Simulation summary

the elementary step HCOOH* → CHOH* + O* on the Ru(0001) surface precovered by 3.1 Me-amd nm⁻² (1.59 nm² cell, Me-amd: N,N'-dimethylacetamidinate) was studied in harmonic transition-state theory on r2SCAN+rVV10//rev-vdW-DF2 (remark: the same calculation in rev-vdW-DF2 missed its lab check on clean surfaces' barriers), where its log10 of the forward rate constant in s⁻¹ (200 °C) equals 3.5, its log10 of the forward rate constant in s⁻¹ (300 °C) equals 4.9, its log10 of the forward rate constant in s⁻¹ (400 °C) equals 6.0 and its log10 of the reaction probability per collision from the gas (300 °C, if the layer doesn't block it) equals -6.4.

the reaction Rh(CH2CHCHCH2)(Cp)* → Rh(Cp)* + CH2CHCHCH2* on Rh(211) precovered with 7.9 O per nm² (1.78 nm² cell) was studied in harmonic transition-state theory on optB88-vdW//rev-vdW-DF2 (remark: the same calculation in rev-vdW-DF2 missed its lab check on clean surfaces' barriers; the surface itself rearranges; the layer rearranges into a higher form than its reference, and a lower one may exist; only an estimate, as no saddle converged; may be too fast, as any rise to the separated fragments isn't counted), where its log10 of the forward rate constant in s⁻¹ (200 °C) equals 8.7, its log10 of the forward rate constant in s⁻¹ (300 °C) equals 9.5, its log10 of the forward rate constant in s⁻¹ (400 °C) equals 10.1 and its log10 of the reaction probability per collision from the gas (300 °C, if the layer doesn't block it) equals 0.0.

MoOF4* dissociation to MoF4* + O* on NH/Mo(110) with 10.7 NH species/nm² (1.12 nm² cell) was studied in harmonic transition-state theory on rev-vdW-DF2 (remark: this method missed its lab check on clean surfaces' barriers; the barrier may be too high, as the path starts above the reactants' lowest state; the layer rearranges into a higher form than its reference, and a lower one may exist; no saddle, and the path may rise further; may be too fast, as any rise to the separated fragments isn't counted), where its log10 of the forward rate constant in s⁻¹ (200 °C) equals 2.2, its log10 of the forward rate constant in s⁻¹ (300 °C) equals 4.1, its log10 of the forward rate constant in s⁻¹ (400 °C) equals 5.4 and its log10 of the reaction probability per collision from the gas (300 °C, if the layer doesn't block it) equals 0.0.

Within harmonic transition-state theory on rev-vdW-DF2, splitting of RuH2(PF3)4* into RuH2(PF3)3* + PF3* on the mixed aluminum/ruthenium-terminated RuAl(110) surface (remark: this method missed its lab check on barriers; a pose with a barely broken bond is lower; only an estimate, as no saddle converged) is found to have a log10 of the forward rate constant in s⁻¹ (200 °C) of 9.4, a log10 of the forward rate constant in s⁻¹ (300 °C) of 10.0 and a log10 of the forward rate constant in s⁻¹ (400 °C) of 10.3.

the reaction Ni(CH3N(CH3)CH2C(CH3)O)(dmap)* → Ni(dmap)* + CH3N(CH3)CH2C(CH3)O* on Ni/Si-terminated NiSi(010) (axes b < a < c) (dmap: 1-dimethylamino-2-propoxide) was studied in harmonic transition-state theory on r2SCAN+rVV10//rev-vdW-DF2 (remark: the same calculation in rev-vdW-DF2 missed its lab check on barriers; the saddle has no imaginary mode on a rigid slab; the surface itself rearranges; an earlier saddle may be higher), where its log10 of the forward rate constant in s⁻¹ (200 °C) equals 9.1, its log10 of the forward rate constant in s⁻¹ (300 °C) equals 10.0, its log10 of the forward rate constant in s⁻¹ (400 °C) equals 10.6 and its log10 of the backward rate constant in s⁻¹ (300 °C, per site at unit coverages) equals -10.8.

the reaction Ir(CH2CHCHCH2)(Cp)* → Ir(CH2CHCHCH2)* + (Cp)* on Ir(211) precovered with 5.5 H per nm² (1.82 nm² cell) was studied in harmonic transition-state theory on optB88-vdW//rev-vdW-DF2 (remark: the same calculation in rev-vdW-DF2 missed its lab check on clean surfaces' barriers; the barrier may be far too high, as the path may not begin at the reactant's lowest pose; DFT didn't follow the whole path; may be too fast, as any rise to the separated fragments isn't counted), where its log10 of the forward rate constant in s⁻¹ (200 °C) equals -3.2, its log10 of the forward rate constant in s⁻¹ (300 °C) equals -0.5, its log10 of the forward rate constant in s⁻¹ (400 °C) equals 1.4 and its log10 of the reaction probability per collision from the gas (300 °C, if the layer doesn't block it) equals 0.0.

Within harmonic transition-state theory on optB88-vdW//rev-vdW-DF2, the reaction Hf(NH2)CpCl* → HfCp(NH)Cl* + H* on Hf/N-terminated HfN(100) (remark: the same calculation in rev-vdW-DF2 missed its lab check on barriers; the barrier may be too low, as DFT didn't follow the whole path) is found to have a log10 of the forward rate constant in s⁻¹ (200 °C) of 4.0, a log10 of the forward rate constant in s⁻¹ (300 °C) of 5.6, a log10 of the forward rate constant in s⁻¹ (400 °C) of 6.7 and a log10 of the backward rate constant in s⁻¹ (300 °C, per site at unit coverages) of 0.0.

Within harmonic transition-state theory on RPBE//rev-vdW-DF2, the reaction TaHCp2* → TaH(Cp)* + (Cp)* on N-terminated ε-TaN(10-11) (remark: an adsorbate's ring lies on the surface, and has nearly left its metal) is found to have a log10 of the forward rate constant in s⁻¹ (200 °C) of 8.2, a log10 of the forward rate constant in s⁻¹ (300 °C) of 9.1 and a log10 of the forward rate constant in s⁻¹ (400 °C) of 9.7.

Within harmonic transition-state theory on optB88-vdW//rev-vdW-DF2, CH2NH2(a) → CH2(a) + NH2(a) on the platinum (111) surface (remark: the same calculation in rev-vdW-DF2 missed its lab check on barriers) is found to have a log10 of the forward rate constant in s⁻¹ (200 °C) of -4.3, a log10 of the forward rate constant in s⁻¹ (300 °C) of -1.0, a log10 of the forward rate constant in s⁻¹ (400 °C) of 1.4 and a log10 of the backward rate constant in s⁻¹ (300 °C, per site at unit coverages) of 3.6.

Si3H8* → SiH3SiH2SiH2* + H* on Br-precovered, Si-terminated NbSi2(10-12) (6.5 Br/nm²) (1.53 nm² cell) was studied in harmonic transition-state theory on RPBE//rev-vdW-DF2 (remark: the surface itself rearranges; an adsorbed state may be short-lived; the layer rearranges into a higher form than its reference, and a lower one may exist; the barrier may be far too high, as the top wasn't joined to the reactant; getting through the layer probably has a higher barrier; no saddle, as the path falls straight to the products; the reactant is unbound in this method, so this means little), where its log10 of the forward rate constant in s⁻¹ (200 °C) equals 1.1, its log10 of the forward rate constant in s⁻¹ (300 °C) equals 2.8 and its log10 of the forward rate constant in s⁻¹ (400 °C) equals 4.1.

Within harmonic transition-state theory on r2SCAN+rVV10//rev-vdW-DF2, the reaction CH2N* → HCN* + H* on Al-terminated D023-ZrAl3(110) (remark: the same calculation in rev-vdW-DF2 missed its lab check on barriers) is found to have a log10 of the forward rate constant in s⁻¹ (200 °C) of 0.6, a log10 of the forward rate constant in s⁻¹ (300 °C) of 2.7, a log10 of the forward rate constant in s⁻¹ (400 °C) of 4.3 and a log10 of the backward rate constant in s⁻¹ (300 °C, per site at unit coverages) of 7.8.

Within harmonic transition-state theory on rev-vdW-DF2, the reaction Cu(hfac)(cod)* → Cu(cyclo[CH2CH2CHCHCH2CHCHCH])(hfac)* + H* on Al/Cu-terminated θ-CuAl2(101) (cod: 1,5-cyclooctadiene, hfac: hexafluoroacetylacetonate) (remark: this method missed its lab check on barriers; it probably has a faster way to split; further bonds break past the saddle) is found to have a log10 of the forward rate constant in s⁻¹ (200 °C) of 1.7, a log10 of the forward rate constant in s⁻¹ (300 °C) of 3.7, a log10 of the forward rate constant in s⁻¹ (400 °C) of 5.1 and a log10 of the reaction probability per collision from the gas (300 °C) of 0.0.